Computed values

- CeCoOs intermetallic in Imma: DFT (r2SCAN) absolute value of the spin moment μ$_S$ at the Ce site (SOC included) 0.55 μ_B, absolute value of the spin moment μ$_S$ at the Co site (SOC included) 1.48 μ_B, absolute value of the spin moment μ$_S$ at the Os site (SOC included) 0.19 μ_B, net μ$_{spin}$ (SOC) 0.80 μB per formula unit
- HfVF6 in Fm-3m: r²SCAN+U absolute value of the spin moment μ$_S$ at the V site (SOC included) 2.27 μ_B